At the r2SCAN+U level, FeOF (space group Pmn2_1, orthorhombic) (at T = 300 K) shows a median mean free path of heat-carrying phonons of 10 nm, a κ-weighted median phonon speed of 3.4 km s⁻¹ and a median relaxation time τ of the heat carriers of 3.1 ps.
According to r2SCAN+U, AgCr(PO4)2 (space group P-1, triclinic) has a one-dimensional rms displacement of Ag atoms at 0 K of 0.043 Å, a one-dimensional rms displacement of Cr atoms at 0 K of 0.037 Å, a one-dimensional rms displacement of P atoms at 0 K of 0.040 Å and a one-dimensional rms displacement of O atoms at 0 K of 0.057 Å.